Computed values

ordered GeSn$_{0.5}$Si$_{1.5}$N$_4$ (Cm) | HSE06 hybrid DFT | theoretical band gap: 2.96 eV